First-principles data

Calculations on H_i–O_As in zinc-blende gallium monoarsenide in F-43m (charge +1, spin 1/2, about Cs symmetry, nucleus: As with 4 Ga at 2.43 to 2.45 Å, 2.43 Å from the atom with the most spin, mean of 2 alike) with HSE06 hybrid DFT (remark: this charge is never the stable one) yield a C_Q(⁷⁵As) of 10.4 MHz, an EFG asymmetry (V_xx − V_yy)/V_zz of 0.50, a N↑ − N↓ in the atom's Voronoi cell of 0.052 electrons, an atomic s spin population ρ_s (PAW sphere) of 0.002 electrons, a site-projected net spin of p character (PAW sphere) of 0.021 electrons and a d-orbital spin population in the atom's PAW sphere of 0.002 electrons.